DFT results

Q: What does SevenNet-l3i5 (machine-learned potential) give for stannite-type Cu<sub>2</sub>FeGeSe<sub>4</sub>?
A: The heat of formation is -0.24 eV per atom.

Q: What does PBEsol give for AlBiLaO<sub>6</sub>Sc (R3, rhombohedral)?
A: The heat of formation is -2.93 eV per atom.